DFT results

| Compound | Space group | System | Functional | Remark | Formation energy [eV] |
|---|---|---|---|---|---|
| Hf4GeC2S | P-6m2 | neutral Hf vacancy (site 2 of 2), 32-atom cell, from the pure elements | DFT-HSE06 | doubtful: it includes the strain energy of another functional's geometry | 4.86 |
| Pd<sub>12</sub>NbSc<sub>3</sub> | P4/mmm, no. 123 | neutral Sc-site vacancy (V<sub>Sc</sub>) (site 1 of 2), 32-atom cell, chemical potentials of the pure elements | SOGGA11 | doubtful: it includes the strain energy of another functional's geometry | 4.71 |
| WTa<sub>2</sub>N<sub>3</sub> | P-6m2, no. 187 | neutral N-site vacancy (V<sub>N</sub>) (next to 6 Ta), 24-atom cell, chemical potentials of the pure elements | DFT-r2SCAN | - | 4.08 |
| PdIr<sub>2</sub>Ti<sub>3</sub> | P4/mmm, no. 123 | neutral Ti antisite on the Pd site (Ti<sub>Pd</sub>), 24-atom cell, chemical potentials of the pure elements | PET-OMAD-S (machine-learned potential) | - | 1.45 |
| Ga<sub>2</sub>Zn<sub>6</sub>Mg | Immm, no. 71 | neutral Mg self-interstitial (Mg<sub>i</sub>), 27-atom cell, chemical potentials of the pure elements | DFT-PBEsol | doubtful: a label or description may not fit the structure that was computed | -0.03 |
| In<sub>2</sub>CuLiSe<sub>4</sub> | I-42m, no. 121 | neutral Se-site vacancy (V<sub>Se</sub>), 32-atom cell, chemical potentials of the pure elements | DFT-r2SCAN | - | 2.65 |
| Al<sub>7</sub>P<sub>2</sub>As<sub>3</sub>Sb<sub>2</sub> | R3m, no. 160 | neutral Al self-interstitial (Al<sub>i</sub>), 56-atom cell, chemical potentials of the pure elements | DFT (LDA) | doubtful: it includes the strain energy of another functional's geometry | 2.63 |
| ordered Cd<sub>0.625</sub>Zn<sub>0.375</sub>Se | Cm, no. 8 | neutral Zn-site vacancy (V<sub>Zn</sub>) (site 2 of 3), 32-atom cell, chemical potentials of the pure elements | DFT-HSE06 | doubtful: it includes the strain energy of another functional's geometry | 4.39 |